With HSE06 hybrid DFT, we obtain for the (110) surface of Cu₃Au [Pmmm] (8.6 Å thick film) a work function of 4.76 eV.
Calculations on the (110) surface of MnNi3Ga [C2/c] (7.8 Å film) with HSE06 hybrid DFT (remark: doubtful) yield a work function of 4.33 eV.
With r2SCAN meta-GGA, we obtain for the (001) surface of Ru₁₂W [Im3̄] (7.1 Å thick film) a work function of 4.79 eV.
Calculations on a sheet of Ga₂MnS₄ [R3m] (1-layer) with r2SCAN meta-GGA (remark: doubtful) yield a work function of 6.03 eV.
With HSE06 hybrid DFT, we obtain for the (112̄0) surface of PtSrAs [P6̄m2] (10.6 Å thick film) a work function of 3.84 eV.
With HSE06 hybrid DFT, we obtain for the (001) surface of LaIr4B4 [P42/n] (7.9 Å film) a work function of 4.29 eV.
With r2SCAN meta-GGA, we obtain for the (001) surface of PtPd4Cu4 [I4/mmm] (7.4 Å film) a work function of 4.94 eV.
Calculations on the (110) surface of AlAg [P4/mmm] (10.1 Å thick film) with HISS yield a work function of 4.35 eV.